Y₂NiAg (Amm2), +2.25% shear, axes [001] and [100] by DFT (PBEsol) => lowest optical phonon frequency at Γ (imaginary shown as negative) 98.90 cm⁻¹
211 MAX phase Hf₂AlC, in the Hf₂GaC lattice by r2SCAN meta-GGA => lowest optical phonon frequency at Γ (imaginary shown as negative) 58.87 cm⁻¹
LaPtI (P-3m1), +2.25% biaxial strain in the (0001) plane by r2SCAN+D3(BJ) => lowest optical phonon frequency at Γ (imaginary shown as negative) 40.55 cm⁻¹
Y₂AgF₈ (C2/m) by HSE12 => lowest optical phonon frequency at Γ (imaginary shown as negative) 66.99 cm⁻¹
CsRbCaCl₄ (I4mm), -2.4% equibiaxial strain in (001) by DFT (PBEsol) => lowest optical phonon frequency at Γ (imaginary shown as negative) 30.48 cm⁻¹, mean clamped-ion dielectric constant 2.654, polarization-averaged long-wavelength refractive index 1.629, refractive index difference ne − no -0.004
alpha-cobalt metal (P6₃/mmc) by HSE06 hybrid DFT (remark: doubtful: it relaxed to a cell whose proportions differ from the given one's by over 8%) => lowest optical phonon frequency at Γ (imaginary shown as negative) 58.60 cm⁻¹
CsSbCl₆ (cesium hexachloroantimonate(V)) (R3̄), ε_biax = +2.4% in the (0001) plane, all other strains zero by r2SCAN+D3(BJ)-ATM => lowest optical phonon frequency at Γ (imaginary shown as negative) 37.68 cm⁻¹, mean clamped-ion dielectric constant 2.861, polarization-averaged long-wavelength refractive index 1.692, refractive index difference ne − no 0.031
SiSH₂ (Cm) by rVV10 (remark: doubtful) => lowest optical phonon frequency at Γ (imaginary shown as negative) 57.62 cm⁻¹
delta-Pd₂Al₃ (P3̄m1), +2% equibiaxial strain in (112̄0) by EAM (force field) => lowest optical phonon frequency at Γ (imaginary shown as negative) 93.96 cm⁻¹
NiAl3 (C2/m), +1% uniaxial strain along [100] by r2SCAN meta-GGA => lowest optical phonon frequency at Γ (imaginary shown as negative) 102.8 cm⁻¹
chalcopyrite copper gallium selenide by r2SCAN meta-GGA => lowest optical phonon frequency at Γ (imaginary shown as negative) 65.51 cm⁻¹, κl,avg (300 K) 8.610 W m⁻¹ K⁻¹, in-plane (⊥ c) lattice thermal conductivity at room temperature 8.243 W m⁻¹ K⁻¹, κL,c(300 K) 9.345 W m⁻¹ K⁻¹, isotopically pure lattice thermal conductivity κ_pure at room temperature, averaged over x, y and z 8.686 W m⁻¹ K⁻¹
SnGe (P3m1), at a pressure of 3 GPa by DFT (PBEsol) => lowest optical phonon frequency at Γ (imaginary shown as negative) 29.58 cm⁻¹
CrB-type scandium monosilicide, -2% uniaxial deformation along [010] by DFT-LDA => lowest optical phonon frequency at Γ (imaginary shown as negative) 196.0 cm⁻¹
SrPt₂Al₉ (P6/mmm) by DFT (PBEsol) => lowest optical phonon frequency at Γ (imaginary shown as negative) -96.99 cm⁻¹
CaMgRh₂N₂ (Fmmm) by DFT (PBEsol) => lowest optical phonon frequency at Γ (imaginary shown as negative) 78.67 cm⁻¹
Hg₂GeTe₄ (I4̄), +1.12% shear, axes [001] and [100] by DFT (PBEsol) => lowest optical phonon frequency at Γ (imaginary shown as negative) 33.86 cm⁻¹